Formula, Symmetry, Case, Method, Remark, Result
Ca3Pt4Al7, "Immm, orthorhombic", (010)-oriented surface, RPBE, -, adsorption energy of N by RPBE -1.33 eV
K3GdF6, P21/c, -, r²SCAN, the magnetic order is undecided, net magnetic moment 0.7 μB/atom
V20BeSi4C7, "Cmm2, orthorhombic", (100)-oriented surface, r²SCAN, -, surface energy 3.1 J/m2
La3Si2, "P4/mbm, tetragonal", -, r²SCAN+rVV10, -, shear modulus 32 GPa; Young's modulus 82 GPa
Li4Ni3Ti5O16, "P1, triclinic", -, r²SCAN+U+rVV10, -, volume 10 Å³/atom
Mg3CdSe4, P-43m, -, r²SCAN+rVV10, -, formation energy -1.3 eV/atom
Nb3Al2C, "P4132, cubic", Cu interstitial (Cu_i), r²SCAN, -, binding energy of one added Cu atom -3.44 eV; volume that one added Cu atom takes up 14.3 Å³; change of the cell's net moment with one Cu atom added 0.00 μB
As2Te2Se, "R-3m, rhombohedral", -, HSE, -, theoretical least direct gap 0.92 eV
FeGaTeO6, P-31c, (0001) surface, r²SCAN, -, surface energy 0.9 J/m2
V4Zn5, I4/mmm, -, r²SCAN+rVV10, -, theoretical band gap 0.0 eV
Na2ZnSe2, "Ibam, orthorhombic", -, DD-RSH-CAM with spin-orbit coupling, -, theoretical excess of the least direct gap over the band gap by DD-RSH-CAM 0.00 eV
Nd2PdO4, Cmce, "gap: HSE06, wavelength: 589, thickness: 500", r²SCAN with independent particles and HSE06's gap, -, spread of the onset of absorption between polarisations 0.24 eV; absorption coefficient at 589 nm 0.04 per μm; limiting solar efficiency of a film 500 nm thick 10.1 %; electronic permittivity by independent particles 5.84
VRh2Be, "Fm-3m, cubic", (311)-oriented surface, r²SCAN, -, work function 4.1 eV
Cs4BaCl6, "R-3c, rhombohedral", (12-32)-oriented surface, r²SCAN+rVV10, -, surface energy 0.3 J/m2
ScB3O6, "Ibam, orthorhombic", (010)-oriented surface, r²SCAN, -, ionization energy 7.8 eV
LiNdTi2O6, Pmc21, -, r²SCAN, -, volume 11 Å³/atom
Gd5Pb3, "P63/mcm, hexagonal", -, r²SCAN+rVV10, -, formation energy -0.7 eV/atom
CaNi2O3(O2), "Pmmn, orthorhombic", -, r²SCAN, -, volume 13 Å³/atom
Nb4N5, "I4/m, tetragonal", polonium dissolved at low concentration, r²SCAN, -, heat of solution of Po on Nb's site 5.62 eV; heat of solution of Po on Nb's site at saturation 5.62 eV; change of volume by one atom of Po on Nb's site 10.8 Å³; binding energy of Po on Nb's site with a vacancy 1.24 eV
Ni7Pt4, P-1, (01-2) surface, r²SCAN, -, surface energy 2.0 J/m2
Mn2Fe3Ga3, "Pmmm, orthorhombic", "(112)-oriented surface, slab: large", RPBE, -, adsorption energy of H by RPBE -0.75 eV; adsorption energy of CH3 by RPBE 0.49 eV; adsorption energy of H less that of CH3 by RPBE -1.24 eV
NdPtSi, "I41md, tetragonal", -, r²SCAN, -, density 9.53 g/cm³; energy above competing phases -59 meV/atom; states at Fermi level 0.66 per eV per atom
quadruple perovskite CaMn3V4O12, -, -, r²SCAN, -, formation energy -2.6 eV/atom
Mo2RuB2, "P4/mnc, tetragonal", "(101)-oriented surface, slab: large", the study of adsorption in BEEF-vdW (on RPBE's structures), -, spread of the adsorption energy of H over BEEF-vdW's ensemble 0.06 eV